Calculated properties

With DFT-r2SCAN, we obtain for an O atom (bonded to 1 In and 2 Zn; 3.71 Å from the defect) at interstitial H (charge -1; as a hydroxyl; nearest metals Zn at 2.5 Å, Zn at 2.5 Å, Zn at 3.2 Å, Ga at 3.6 Å and In at 3.6 Å) in amorphous InGaZnO4 with a low mass density of 4.75 g cm⁻³ (remark: such values missed their lab check; a learned potential made the glass; metals trap two of the electrons, and in HSE06 such forms are almost never as stable as charge +1) a quadrupole coupling C_Q of ¹⁷O of 4.63 MHz and a field-gradient asymmetry η of 0.89.
With HSE06 ΔSCF on r2SCAN+rVV10 geometries, we obtain for an O atom (in C2F3O2; bonded to C; accepting an H bond from O) of the adsorbed product of the step OH* + CF3COOH → O2CCF3* + H2O on silanol-terminated SiO2 (α-cristobalite, (101) face) with 4.9 single ≡Si–OH sites per nm² (areal coverage of 0.61 per square nanometer) (remark: its lab check passed, but had no case like this; the product may have lower forms) a core-level O 1s binding energy (from the vacuum level of the adsorbate-free surface, calibrated to one measured line) of 538.66 eV and a core-level O 1s binding-energy shift (relative to the substrate's own line) of 0.71 eV.